{"formula": "regular Si–Si bond near the Si(001)/Si4O5N2 interface", "case": "1.0 Å into the Si from interface 1, total charge 0, reaction: among the atoms of Si-Si + HCl, a step that breaks Si-Si and Cl-H and forms Si-H, Si-Cl and Si-H", "xc": "r²SCAN", "remark": "one path at one site in one model; not checked against measurements", "E_IS relative to neutral site + HCl(g) [eV]": -0.19, "energy of the reaction-path end point relative to the neutral site and HCl at infinite separation [eV]": 0.04}
{"formula": "regular network Zn-O bond near the interface of a-InGaZnO4 with an a-SiO2 overlayer", "case": "0.6 Å into the amorphous SiO2 from interface 1, total charge 0, reaction: Zn-O + HCl → Zn-Cl + H-O", "xc": "RPBE", "remark": "one path at one site in one model; not checked against measurements", "E_IS relative to neutral site + HCl(g) [eV]": 0.48, "ΔE_TS vs. neutral site + HCl(g) [eV]": 3.44, "energy of the reaction-path end point relative to the neutral site and HCl at infinite separation [eV]": 3.29}
{"formula": "a regular Si-Si bond near the interface of nitrided SiO2 on Si(001)", "case": "1.2 Å into the Si from interface 1, total charge 0, reaction: Si-Si + HCl → Si-Cl + H-Si", "xc": "r²SCAN+rVV10", "remark": "one path at one site in one model; not checked against measurements", "E_IS relative to neutral site + HCl(g) [eV]": -0.37, "energy of the reaction-path end point relative to the neutral site and HCl at infinite separation [eV]": -0.42}